Task: estimate the RPBE ΔSCF on r2SCAN+rVV10 geometries result for an I atom (bonded to C, and to 2 Mo of the surface) of intact adsorbed EtI on Mo(110) slab with a p(2×1) array of O adatoms in threefold-coordinated hollows (½ monolayer) (θ = 0.89 nm⁻²) (remark: not checked against measurements).
Answer: core-level I 3d5/2 binding-energy shift (relative to I bonded to C in gaseous EtI, after adding the adsorbate-free surface's work function) -0.91 eV

Task: estimate the PBEsol ΔSCF on r2SCAN+rVV10 geometries result for an I atom (in HfI3; bonded to Hf, and to Ir of the surface; one of 2 alike) of reacted HfI4 (split into HfI3 (on Ir and O) and I (on Ir)) on Ir(111) surface with a 1/4 ML (2×2) oxygen overlayer in fcc hollow sites (θ = 0.98 nm⁻²) (remark: not checked against measurements; other products may be lower).
Answer: I 3d5/2 binding energy shift relative to I bonded to Hf in gas-phase HfI4 (work function of the adsorbate-free surface added) -1.44 eV